DFT results

Within HSE06, KNaCuAs (Ama2) is found to have a theoretical band gap Eg of 1.40 eV.

Sn2BiSbSe5 (R3m) was studied in r2SCAN+rVV10, where its density equals 6.272 g/cm³, its mean nearest-neighbor separation equals 2.829 Å, its a equals 4.099 Å, its cell length c equals 52.57 Å and its mean distance between the Se site and its first-shell neighbors equals 2.946 Å.

Within r2SCAN+D3(BJ), BaCaBiF (P4/nmm) is found to have a ΔHf of -2.24 eV/atom.

AgPtCu4 (F-43m) was studied in PBEsol, where its lowest zone-centre optic mode frequency (negative when imaginary) equals 69.50 cm^-1, its electron-phonon coupling constant λ equals 0.274 and its electronic MFP λe (T = 300 K) equals 12.80 nm.

Within HSE06, SrClBr (P4/nmm) is found to have a theoretical band gap Eg of 5.40 eV.

CePdSb (P6_3/mmc) was studied in HSE06, where its theoretical band gap Eg equals 0.00 eV.

Within PBEsol, LaLuTa2O8 (C2) (remark: without LO-TO splitting) is found to have a highest optical phonon frequency at Γ of 798 cm^-1.

Within optPBE-vdW, CaZn2PBr3 (Pm) (remark: doubtful: it relaxed to a cell whose proportions differ from the given one's by over 8%) is found to have a ΔHf of -1.18 eV/atom.

ScPt2Pd (P4/mmm) was studied in WC, where its density of electronic states g(E) within roughly 0.4 eV on either side of the Fermi level equals 0.702 states/eV per atom.

Within HSE06, CrGa2S4 (P-3m1) (biaxial ε∥ = +1.5%, (0001) plane) is found to have a total magnetic moment per atom of 0.57 μB per atom.

Hf3VCN3 (Pmmm) (keeping the Hf3TiCN3 lattice) was studied in r2SCAN (remark: doubtful), where its total magnetic moment per atom equals 0.28 μB per atom.

Within PET-OMAD-S (machine-learned potential), A15 Nb3Ir is found to have a highest phonon frequency at q = 0 for the cell used in the calculation of 275.7 cm^-1.